With DD-PBE0 on HSE06 geometries, we obtain for a nearest-neighbor Mg(Ga)–V(P) pair in zinc-blende gallium phosphide (F-43m) (charge -3, spin 1/2, about Cs symmetry, nucleus: P with 4 Ga at 2.35 to 2.51 Å, 2.51 Å from the atom with the most spin, mean of 2 alike) (remark: the isotropic part lacks core polarization) an isotropic ³¹P hyperfine coupling a of 237 MHz and an axial ³¹P hyperfine coupling b (A∥ = a + 2b) of 22.2 MHz.